Computed values

r²SCAN+rVV10 gives SrTlAs in Pnma, orthorhombic an energy above competing phases of 57 meV/atom.

DFT-r2SCAN predicts that LiCuZrS3 in Cmc2_1, orthorhombic has an electronic permittivity of 8.31.